Compound	Symmetry	Method	ρλ product along the least favorable axis [×10⁻¹⁶ Ω m²]
Sr2Au3Ga4Si2	Cmmm	r2SCAN	34.4